DFT results

OH-terminated m-HfO₂(1̄11) (terminal OH: 2.3 nm⁻², bridging OH: 2.3 nm⁻²), C atom (in C8H20N2OTa; bonded to N and 3 C) of the adsorbed product of the step O-Ta(NtBu)(NEt2)2* + H2O → O-Ta(NtBu)(NEt2)(OH)* + HNEt2 (earlier: Ta(NtBu)(NEt2)3 binds at O-H and loses NEt2 as HNEt2), adsorbed at a surface density of 0.76 × 10¹⁴ per cm² by PBEsol ΔSCF on r2SCAN+rVV10 geometries (remark: its lab check passed, but had no case like this; the product may have lower forms) => C 1s core-level binding energy (CLBE, from the surface's pre-adsorption vacuum level, aligned to one measured peak) 290.71 eV